First-principles data

[G0W0@ωB97X-D3(BJ)//ωB97X-D3(BJ)] gaseous SnMe3(CH2Ph), name: (benzyl)trimethyltin (remark: not checked against measurements): binding energy of the occupied level numbered 8 from the HOMO, degenerate sets counted once = 13.8 eV, binding energy of the occupied level numbered 9 from the HOMO, degenerate sets counted once = 14.1 eV, binding energy of the occupied level numbered 10 from the HOMO, degenerate sets counted once = 14.1 eV, binding energy of the occupied level numbered 11 from the HOMO, degenerate sets counted once = 14.3 eV, binding energy of the occupied level numbered 12 from the HOMO, degenerate sets counted once = 15.1 eV, binding energy of the occupied level numbered 13 from the HOMO, degenerate sets counted once = 15.3 eV
[G0W0@ωB97X-D3(BJ)//ωB97X-D3(BJ)] gaseous GaMe2(OSiH3), name: dimethyl(siloxo)gallium (remark: not checked against measurements): binding energy of the occupied level numbered 8 from the HOMO, degenerate sets counted once = 15.1 eV, binding energy of the occupied level numbered 9 from the HOMO, degenerate sets counted once = 17.7 eV, binding energy of the occupied level numbered 10 from the HOMO, degenerate sets counted once = 22.2 eV, binding energy of the occupied level numbered 11 from the HOMO, degenerate sets counted once = 22.3 eV, binding energy of the occupied level numbered 12 from the HOMO, degenerate sets counted once = 26.1 eV, binding energy of the occupied level numbered 13 from the HOMO, degenerate sets counted once = 29.5 eV
[G0W0@ωB97X-D3(BJ)//ωB97X-D3(BJ)] gaseous [InI3]2, name: indium triiodide dimer (remark: not checked against measurements): binding energy of the occupied level numbered 8 from the HOMO, degenerate sets counted once = 11.9 eV, binding energy of the occupied level numbered 9 from the HOMO, degenerate sets counted once = 14.4 eV, binding energy of the occupied level numbered 10 from the HOMO, degenerate sets counted once = 20.9 eV, binding energy of the occupied level numbered 11 from the HOMO, degenerate sets counted once = 21.0 eV, binding energy of the occupied level numbered 12 from the HOMO, degenerate sets counted once = 21.6 eV, binding energy of the occupied level numbered 13 from the HOMO, degenerate sets counted once = 22.4 eV